Cu2O in Pn-3m, Zn on Cu's site next to Zn on Cu's site, charge 0 by r2SCAN (remark: such values missed their lab check, which had only other elements) => ΔE_B(Cu 2p) relative to the perfect crystal (initial state, mean of 4 atoms 2.6 Å from the defect centre) -0.14 eV, ΔE_B(Cu 2p) relative to the perfect crystal (initial state, mean of 3 atoms 3.4 Å from the defect centre) -0.01 eV, initial-state Cu 2p BE shift vs. pristine bulk (one atom, 3.5 Å from defect center) -0.01 eV, ΔE_B(Cu 2p) relative to the perfect crystal (initial state, mean of 2 atoms 3.9 Å from the defect centre) 0.03 eV